r²SCAN run on Ga₂O₆PtW (Cmmm) finished: magnetization M = 0.0 μB per atom
r²SCAN run on NaLuF4 (P3) finished: magnetization M = 0.0 μB per atom
r2SCAN+rVV10 run on hafnium triiodide (P6₃/mcm) finished: magnetization M = 0.0 μB per atom
PBE run on PbNb2S2 (P-3m1) finished: magnetization M = 0.0 μB per atom
r2SCAN+U run on Mg₃Mn₂O₆Ti (C2) finished: magnetization M = 0.7 μB per atom
r2SCAN+U run on CrCs₂F₅ (P4/mmm) finished: magnetization M = 0.0 μB per atom
r2SCAN+U run on Br₈Cs₂Mn₃ (P3̄m1) (remark: the magnetic order is undecided) finished: magnetization M = 0.4 μB per atom
r2SCAN+U run on Cr2SbO6 (P21) finished: magnetization M = 0.6 μB per atom
PBE run on EuF₃Rb (Pnma) finished: magnetization M = 1.4 μB per atom
BEEF-vdW run on NaSrSb (P-62m) finished: magnetization M = 0.0 μB per atom
r²SCAN run on NiMn2O4 (Fdd2) finished: magnetization M = 0.0 μB per atom; vs lab value: NiMn2O4 (Fd-3m): saturation moment per atom 0.0943 μB (cation distribution parameter y = 0.80)
r2SCAN+rVV10 run on MnNb2S4 (Pnnm) finished: magnetization M = 0.0 μB per atom
r²SCAN run on Eu₂H₆Rh₁₁ (P4/mmm) (remark: the magnetic order is undecided) finished: magnetization M = 0.7 μB per atom
r²SCAN run on germanium diphosphide (Pbam) finished: magnetization M = 0.0 μB per atom
r²SCAN run on Os2ZrSi (Fm-3m) finished: magnetization M = 0.0 μB per atom
r2SCAN+U run on BrFeMoO₄ (Imm2) finished: magnetization M = 0.0 μB per atom